| Formula | Space group | Theory | Result |
|---|---|---|---|
| Li₂ZnSi | P6₃/mmc | DFT-r2SCAN | phonon-limited resistivity at 300 K along the best direction 15.97 μΩ cm; ratio of the highest to the lowest resistivity by direction 4.64; phonon-limited resistivity at 77 K by Ziman's formula in r2SCAN 2.20 μΩ cm; rise of the phonon-limited resistivity with temperature at 300 K in r2SCAN 0.406 % per K; Drude lifetime of the electrons at 300 K in r2SCAN 25.9 fs; plasma energy in r2SCAN 2.95 eV |
| Cu₇Sb | P4/mmm | DFT-PBEsol | phonon-limited resistivity at 300 K along the best direction 5.97 μΩ cm; ratio of the highest to the lowest resistivity by direction 1.22; phonon-limited resistivity at 77 K by Ziman's formula 1.20 μΩ cm; rise of the phonon-limited resistivity with temperature at 300 K 0.35 % per K; Drude lifetime of the electrons at 300 K 15.8 fs; plasma energy in PBEsol 6.99 eV |
| BaPtSn₃ | I4mm | DFT-PBEsol | phonon-limited resistivity at 300 K along the best direction 18.69 μΩ cm; ratio of the highest to the lowest resistivity by direction 1.43; phonon-limited resistivity at 77 K by Ziman's formula 4.21 μΩ cm; rise of the phonon-limited resistivity with temperature at 300 K 0.346 % per K; Drude lifetime of the electrons at 300 K 13.3 fs; plasma energy in PBEsol 4.21 eV |
| ZrZnGa₂ | P4/mmm | DFT-PBEsol | phonon-limited resistivity at 300 K along the best direction 6.98 μΩ cm; ratio of the highest to the lowest resistivity by direction 1.10; phonon-limited resistivity at 77 K by Ziman's formula 1.07 μΩ cm; rise of the phonon-limited resistivity with temperature at 300 K 0.366 % per K; Drude lifetime of the electrons at 300 K 18.3 fs; plasma energy in PBEsol 6.00 eV |